Simulation summary

PdPb2 (101) surface [I4/mcm], film 4.5 angstroms in thickness by GGA-PBE -> mean distance to the nearest neighbour 2.822 Å, distance between the film's outermost nuclei 3.111 Å, shortest distance between two atoms 2.805 Å
HfTiO4 [P321] by GGA-PBEsol -> highest zone-centre vibration of the computed cell 978.9 cm⁻¹
Rb3Bi (0001) surface [P63/mmc], film 5.8 angstroms in thickness by GGA-PBE -> electron affinity 2.0 eV
TiSiGe (001) surface [P2/c], film 6.0 angstroms in thickness by r²SCAN -> surface energy 1.7 J/m2
layered LiCoO2, neutral vacancy on the cobalt sublattice (V_Co), 28-site supercell, all Δμ = 0 relative to the elemental phases by GGA-PBE (remark: doubtful) -> formation energy 2.3 eV
WPt6Al6 [Cm], neutral vacancy on the aluminum sublattice (V_Al) (site 1 of 4), 26-atom simulation cell by GGA-PBEsol -> mean outward shift of the defect site's first shell of neighbours -0.078 Å, largest shift of a host atom 0.198 Å
ferroelectric LiTaO3 by HSE06@PBE -> computed smallest direct gap 5.676 eV [measured: smallest direct gap 4.9 eV (298 K)]
Nb6AlGa [Pm-3] by r²SCAN -> density of states within about 0.4 eV of the Fermi level 1.190 states/eV per atom, energy of mixing from Nb3Al and Nb3Ga in the Pm-3n structure -4.077 meV/atom
YPb3 (111) surface [Pm-3m], film 17.0 angstroms in thickness by r²SCAN -> surface energy 0.4 J/m2
Hf2Ti2VN5 [Imm2] by GGA-PBEsol -> density of states within about 0.4 eV of the Fermi level 0.501 states/eV per atom, spin polarisation near the Fermi level 5.89 %
ZrNiGe2 [Pmn21], (100) surface, 7.8 Å film by vdW-DF-cx -> computed band gap 0.0 eV
GaAlP2 (11-20) surface [R3m], film 9.6 angstroms in thickness by GGA-PBE -> ionization potential 5.6 eV